Calculated properties

| Compound | Space group | Theory | Remark | Formation energy from the elements [eV per atom] |
|---|---|---|---|---|
| Ag3SnF7 | Cm | r²SCAN+rVV10 | - | -1.90 |
| barium orthostannate (Ba2SnO4) | Fddd | optB88-vdW | - | -2.56 |
| Ni2CuGa | I4/mmm | HSE | - | -0.28 |
| Ag2TiSeTe2 | Cmc21 | LDA | - | -0.31 |
| Mg2In3GaO8 | R-3m | r²SCAN | - | -2.17 |
| Ca4Po3Te | Pm-3m | r²SCAN | - | -1.71 |
| YSc2AlN4 | Pmmm | r²SCAN | - | -1.80 |
| LaZnGa3 | I-4m2 | LDA | - | -0.56 |
| In2GeO | I-42d | GGA-PBEsol | - | -0.46 |
| Al7As2Sb5 | R3m | WC | doubtful: it includes the strain energy of another functional's geometry | -0.20 |
| V2Ga | I4/mmm | MS-PBEl | - | -0.26 |
| Zr2InC MAX phase | - | optB86b-vdW | - | -0.79 |